Calculated properties

NbNi2 in Immm, +3.6% biaxial strain in the (001) plane by vdW-DF-cx => density of states within about 0.2 eV of the Fermi level 0.749 states/eV per atom, mean Fermi velocity 3.764 10⁵ m/s, energy relative to the unstrained cell 37.08 meV/atom, mean in-plane stress, positive in tension 12.79 GPa
tetragonal BaSr₄Ca in P4/mmm, tetragonal by hybrid DFT (HSE06) => density of states within about 0.2 eV of the Fermi level 1.019 states/eV per atom, elastic constant C11 12.45 GPa, elastic constant C12 13.11 GPa, elastic constant C13 9.19 GPa, elastic constant C33 12.15 GPa, elastic constant C44 12.26 GPa